According to DFT (LDA), GaAl2MoSc2 (space group C2/m, #12) has an E_f of -0.5 eV per atom.

At the DFT-PBEsol level, LiRhF6 (space group R-3) shows an E_f of -1.8 eV per atom.

At the optPBE-vdW level, ordered PbZnSe1.5Te0.5 (space group Cm, #8) (remark: doubtful: it includes the strain energy of another functional's geometry) shows an E_f of -0.5 eV per atom.

At the DFT (LDA) level, MnCsAs (space group P4/nmm, #129) (remark: not the ground state; doubtful: it includes the strain energy of another functional's geometry) shows an E_f of -0.2 eV per atom.